Simulation summary

Compound	Symmetry	experiment	Functional	Result
Sn2SbTe	R-3m, #166	-	r2SCAN+rVV10	band center ε_5p − EF of occupied Sb states -2.89 eV; tellurium 5s occupation number per atom 1.8; band center ε_5s − EF of occupied Te states -11.45 eV; tellurium 5p occupation number per atom 4.2; band center ε_5p − EF of occupied Te states -3.02 eV
SiO2	C2/m, #12	SiO2 (amorphous): bulk modulus = 36 GPa	DFT-r2SCAN	hydrostatic bulk modulus 39.4 GPa
Ca3Zn3Al8	Immm, #71	-	DFT-r2SCAN	second-order elastic constant C11 116 GPa; second-order elastic constant C12 49.4 GPa; second-order elastic constant C13 33.7 GPa; second-order elastic constant C22 84.8 GPa; second-order elastic constant C23 40.6 GPa; second-order elastic constant C33 104 GPa
MnTi2NbO8	Cmmm	-	r2SCAN+U	electric field gradient (EFG) Vzz at manganese nuclei -7.93 ×10²¹ V/m²; quadrupole asymmetry parameter for manganese 0.28; Mn quadrupolar coupling magnitude 63.3 MHz; maximum manganese nuclear quadrupole resonance (NQR) frequency 18.7 MHz; electric field gradient (EFG) Vzz at titanium nuclei -3.43 ×10²¹ V/m²; quadrupole asymmetry parameter for titanium 0.86